First-principles data

Within r2SCAN+rVV10, an isolated slab with 6 metal-atom layers built from bulk P42/nmc HfO2 in the (101) orientation (indexed on a 3.6 × 3.6 × 5.2 Å cell, bare, doped with 1 La for Hf and 1 interstitial H per 45 Å² cell, dopants in the outermost cation layer) (remark: not checked against measurements; the doped film is only metastable) is found to have a mean effective coordination number of La of 6.9, a mean bond length of La of 2.457 Å, a mean Bader charge of La of 2.19 e, a shortest distance from La to H of 3.73 Å and a mean change in the bond vectors far from the dopants of 0.01 Å.